First-principles data

According to HSE06 hybrid DFT, the O–Zn complex (O_i–Zn_Si) in Si (silicon) (charge -1, spin 1/2, about Cs symmetry, nucleus: Si with 3 Si at 2.33 to 2.36 Å and 1 Zn at 2.36 Å, 3.46 Å from the atom with the most spin) (remark: the isotropic part lacks core polarization) has a ²⁹Si A-tensor principal component of least magnitude of -108 MHz, a ²⁹Si principal hyperfine coupling constant (intermediate in magnitude) of -111 MHz and a largest-magnitude principal component of A(²⁹Si) of -163 MHz.